DFT results

Crystal & Symmetry & Theory & Heat of formation [eV per atom] & experimental value \\
\hline
tetragonal Cr3 Mn2 Si9 Zn1 & I4mm & DFT (r2SCAN) & -0.20 & - \\
orthorhombic Al1 Pd2 Sr2 & Fdd2 & DFT (r2SCAN) & -0.69 & - \\
hexagonal Ag1 Ba6 In1 N2 & P-6m2 & DFT (r2SCAN) & -0.52 & - \\
monoclinic P1 S4 Sr1 Tl1 & P2$_1$/m & r2SCAN+rVV10 & -1.09 & - \\
trigonal B3 Be2 Ta1 & P3m1 & DFT (PBEsol) & -0.10 & - \\
triclinic Bi1 Ge2 Se6 Tl1 & P1 & r2SCAN+rVV10 & -0.35 & - \\
hexagonal O6 Rb1 Ta3 & P-62m & r2SCAN+rVV10 & -2.65 & - \\
TiOF2 & P4/mmm & optB86b-vdW & -3.31 & - \\
trigonal O4 Rb1 V1 Zn1 & P31c & DFT (r2SCAN) & -2.31 & - \\
tetragonal F6 K2 Sn1 & P4$_2$/mnm & DFT (r2SCAN) & -2.97 & - \\
tetragonal Cr1 Hf2 Mg1 N4 & I-4m2 & DFT (r2SCAN) & -1.51 & - \\
monoclinic Ni1 Te2 & C2/c & r2SCAN+rVV10 & -0.03 & Ni1 Te2 (P-3m1): formation enthalpy -21 kcal/mol (298 K) \\